Calculated properties

compound  symmetry  system  method  remark  result
Ru  Fm-3m  in shear on (110) along [1-10], other stresses relaxed  r2SCAN  past the first instability in r2SCAN  ΔV/V0 at shear strain γ = 29.8% 2.8 %; ΔV/V0 at shear strain γ = 31.5% 3.0 %
reaction Mo(PhMe)2* + O* → Mo(cyclo[C(CH2)CHCHCHCHCH])(PhMe)* + OH* on Mo(110) precovered with 9.1 O per nm²  -  supercell area of 1.75 nm²  rev-vdW-DF2  this method missed its lab check on clean surfaces' barriers; includes a transfer of charge that depends on the cell, and is probably overstated; the barrier may be too high, as the path starts above the reactants' lowest state  energy barrier measured from the isolated adsorbed reactants 1.70 eV